{"formula": "Al2O3 (amorphous, bare surface)", "case": "surface Al atom (bonded to H and 3 O; level with the adsorbate-free surface's top heavy atom) beside reacted SiH4 (split into SiH3 (on O) and H (on Al)), adsorbed at a surface density of 0.90 × 10¹⁴ per cm²", "xc": "PBEsol ΔSCF on r²SCAN+rVV10 geometries", "remark": "its lab check passed, but had no case like this; one small patch, and a learned potential made the glass; other products may be lower", "Al 2p3/2 chemical shift referenced to the substrate's own Al 2p3/2 line [eV]": -0.62}
{"formula": "Si(100)-(2×1), with one H on each dimer atom", "case": "Al atom (in C2H6Al; bonded to 2 C, and to Si of the surface) of the adsorbed product of the step Si-H* + AlMe3 → Si-AlMe2* + CH4, coverage 0.85 per nm²", "xc": "HSE06 ΔSCF on r²SCAN+rVV10 geometries", "remark": "not checked against measurements; the product may have lower forms", "Al 2p3/2 CLS (ref. Al bonded to 3 C in TMAl gas) [eV]": -1.24}
{"formula": "pristine RuAl (110) facet", "case": "surface Al atom (bonded to 6 Ru and 3 Al, and to F of the adsorbate; level with the adsorbate-free surface's top heavy atom) beside reacted MoF6 (split into F5Mo (on Al and Ru) and F (on Al and Ru)), adsorbed at a surface density of 1.00 × 10¹⁴ per cm²", "xc": "RPBE ΔSCF on r²SCAN+rVV10 geometries", "remark": "its lab check passed, but had no case like this; other products may be lower", "Al 2p3/2 chemical shift referenced to the substrate's own Al 2p3/2 line [eV]": 0.63}
{"formula": "bare NiAl(110)", "case": "surface Al atom (bonded to 6 Ni and 3 Al, and to O of the adsorbate; 0.1 Å above the adsorbate-free surface's top heavy atom) beside intact adsorbed COS, coverage 1.08 per nm²", "xc": "RPBE ΔSCF on r²SCAN+rVV10 geometries", "remark": "its lab check passed, but had no case like this; at best metastable, as a reacted form is lower", "Al 2p3/2 chemical shift referenced to the substrate's own Al 2p3/2 line [eV]": 0.53}
{"formula": "β-Si3N4(0001) termination carrying 6.0 NH2 + 6.0 NH per nm²", "case": "Al atom (bonded to 3 N, and to N of the surface) of intact adsorbed Al(NMe2)3, adsorbed at a surface density of 0.67 × 10¹⁴ per cm²", "xc": "r²SCAN ΔSCF on r²SCAN+rVV10 geometries", "remark": "not checked against measurements", "core-level Al 2p3/2 binding-energy shift (relative to Al bonded to 3 N in gaseous Al(NMe2)3) [eV]": -2.04, "initial-state part of the Al 2p3/2 shift (relative to Al bonded to 3 N in gaseous Al(NMe2)3) [eV]": -1.17, "final-state (screening) part of the Al 2p3/2 shift (relative to Al bonded to 3 N in gaseous Al(NMe2)3) [eV]": -0.87}
{"formula": "α-cristobalite SiO2(101) with 4.9 single silanols per nm²", "case": "Al atom (in C4H10AlO4; bonded to O and C, and to 2 O of the surface) of the adsorbed product of the step O-AlMe(OiPr)* + O3 → O-Al(OiPr)(CH2-OOOH)* (earlier: AlMe2(OiPr) monomer binds at O-H and loses Me as CH4), coverage 0.61 per nm²", "xc": "PBEsol ΔSCF on r²SCAN+rVV10 geometries", "remark": "not checked against measurements; the product may have lower forms", "Al 2p3/2 BE shift from Al coordinated to O and 2 C in dimethylaluminum isopropoxide (DMAI) vapor [eV]": 0.18}
{"formula": "bare NiSi(010), in the setting Pnma, whose b is the shortest axis", "case": "Al atom (bonded to 3 Cl, and to Si of the surface) of intact adsorbed AlCl3, coverage 0.89 per nm²", "xc": "RPBE ΔSCF on r²SCAN+rVV10 geometries", "remark": "not checked against measurements; the thin slab distorts; the surface is metastable, as it has a lower form", "XPS chemical shift of Al 2p3/2 vs. Al bonded to 3 Cl in AlCl3(g) (adsorbate-free surface work function added) [eV]": -3.79}
{"formula": "pristine AlN (10-10) facet", "case": "surface Al atom (bonded to 3 N, and to N of the adsorbate; level with the adsorbate-free surface's top heavy atom) beside intact adsorbed pyridine, adsorbed at a surface density of 1.08 × 10¹⁴ per cm²", "xc": "HSE06 ΔSCF on r²SCAN+rVV10 geometries", "remark": "its lab check passed, but had no case like this", "Al 2p3/2 chemical shift referenced to the substrate's own Al 2p3/2 line [eV]": 0.46}
{"formula": "gaseous isopropoxodimethylaluminium dimer ([AlMe2(OiPr)]2)", "case": "Al atom (bonded to 2 O and 2 C; one of 2 alike), single molecule in vacuum", "xc": "RPBE ΔSCF on r²SCAN+rVV10 geometries", "remark": "its lab check passed, but lacked some of these elements", "Al 2p3/2 binding energy shift relative to Al bonded to 3 Cl in gas-phase AlCl3 [eV]": -3.63}
{"formula": "adsorbate-free cubic-phase TaN(100) with structural distortion", "case": "Al atom (bonded to 3 Cl, and to N of the surface) of intact adsorbed AlCl3, adsorbed at a surface density of 0.65 × 10¹⁴ per cm²", "xc": "RPBE ΔSCF on r²SCAN+rVV10 geometries", "remark": "not checked against measurements; the thin slab distorts; the surface is metastable, as it has a lower form; the slab is probably too thin, so it may be 0.4 eV off", "XPS chemical shift of Al 2p3/2 vs. Al bonded to 3 Cl in AlCl3(g) (adsorbate-free surface work function added) [eV]": -3.92}